Simulation summary

With r2SCAN-D4/SMD//B3LYP-D4, we obtain for the transformation of W(O)₂(OH)(NHW(O)₂(OH)) into W(O)₂(OH)(NH₂) and W(O)₂(OH)₂ by reaction with H₂O under aqueous conditions (solutes in molecular (undissociated) form, 1 M in pure water, implicit solvation only) (remark: checked against only a few measurements) a Gibbs energy of reaction at 25 °C of -55.8 kJ/mol.
Calculations on the aqueous-solution reaction H₃PO₄ + Y(OH)₂(OHf(OH)₃)(H₂O) ⇌ P(O)(OH)₂(OHf(OH)₃) + Y(OH)₃(H₂O), read left to right (solutes in molecular (undissociated) form, 1 M in pure water, implicit solvation only) with r2SCAN-D4/SMD//B3LYP-D4 (remark: checked against only a few measurements) yield a Gibbs energy of reaction at 25 °C of -9.3 kJ/mol.